PBEsol run on Co₂NF (P4̄m2, No. 115) finished: ρ = 6.268 g/cm3, average nearest-neighbor distance = 1.837 Å, cell parameter a = 2.731 Å, c lattice constant = 5.358 Å, mean distance between the fluorine site and the 4 closest atoms = 2.088 Å